DFT results

crystal  case  method  remark  result
β-Si₃N₄(0001) (NH₂: 6.0 nm⁻², NH: 6.0 nm⁻²)  etch step (*N)2SiF2 + HF(g) + MeOH(g) → (*N)SiF3 + *NH + CH3OH(g) (HF breaking the Si-N back bond, with MeOH as the proton's relay; once the site has reacted with 1 HF; the site also has a dative bond to *NH2), A_cell = 1.50 nm²  r2SCAN+rVV10  the product has a lower form  calculated thin-slab E_gap incl. surface states after reaction and desorption of any volatile product 3.95 eV
(101)-oriented alpha-cristobalite SiO₂ with a silanol number of 4.9 OH/nm2 (all single silanols)  reaction O-H* + Pd(acac)2 → O-Pd(acac)* + Hacac (first ligand exchange), A_cell = 1.63 nm²  HSE06-D3(BJ)//r2SCAN+rVV10  -  calculated initial band gap Eg of the thin slab with its surface states 7.75 eV; vacuum-referenced highest occupied level of the unreacted slab -9.20 eV; E_LUMO of the slab vs. vacuum (before the step) -1.44 eV; calculated gap between the highest occupied and lowest unoccupied levels of the thin slab at the transition state (surface states included) 3.34 eV; calculated E_gap (thin slab, incl. surface states, after reaction, any gas product removed) 3.01 eV; vacuum-referenced highest occupied level of the reacted slab once any volatile product has desorbed -6.54 eV